{"formula": "reaction between surface-bound MoBr2 and one hydrogen adatom that leaves MoBr and HBr adsorbed on the Si-terminated (10-11) face of hexagonal MoSi2", "xc": "rev-vdW-DF2", "Mo-Br distance in the transition state (breaking bond) [Å]": 3.79, "Br-H distance in the transition state (forming bond) [Å]": 1.49, "magnitude of the transition state's imaginary frequency (rigid slab) [cm-1]": 19, "net Bader charge on the adsorbate in the transition state [e]": -0.15, "zero-point correction to the forward barrier [eV]": -0.03}
{"formula": "the reaction MoO2Br2* + B* → MoO2Br* + BBr* on Mo(321) precovered with 16.2 B per nm²", "case": "1.11 nm² cell", "xc": "rev-vdW-DF2", "remark": "the search may have missed a lower arrangement of the layer", "Mo-Br distance in the transition state (breaking bond) [Å]": 4.30, "Br-B distance in the transition state (forming bond) [Å]": 2.54, "magnitude of the transition state's imaginary frequency (rigid slab) [cm-1]": 88, "net Bader charge on the adsorbate in the transition state [e]": -1.58, "zero-point correction to the forward barrier [eV]": -0.05}